HSE06 run on Cu₂CdGeTe₂S₂ (C2, no. 5) finished: calculated bandgap = 1.10 eV
HSE06 run on LiCu₂PSe₄ (Pmn2₁, no. 31) finished: calculated bandgap = 1.84 eV
r2SCAN run on Ta₃Nb₁₃ (Amm2, no. 38) finished: magnetic moment = 0.00 Bohr magnetons per atom
r2SCAN run on Cu₄Te₅Se (Pmmn, no. 59), neutral missing copper atom, Cu-rich finished: defect formation energy = 0.52 eV